First-principles data

r2SCAN gives CaZrP$_{2}$ (R3m, rhombohedral) a lattice parameter a of 3.836 angstrom, a c of 20.42 angstrom, a calculated density of 3.701 g/cm³, a ⟨d$_{NN}$⟩ of 2.722 angstrom and a shortest interatomic distance of 2.659 angstrom.

PBEsol gives K2Li2HfSe4 (C2/m) (remark: doubtful) an electron band mass of 0.40 m_0.

PBEsol gives Y3PdZn3Ge2 (P-62m) a cell volume per atom of 19.0 A^3/atom.

r2SCAN+SOC predicts that Hf$_{5}$ScAu$_{8}$ (Amm2, orthorhombic) (remark: doubtful: the average over energy may be far from the value at the Fermi level itself, and can even change the other way) has a density of states within about 0.4 eV of the Fermi energy of 0.555 states/eV per atom.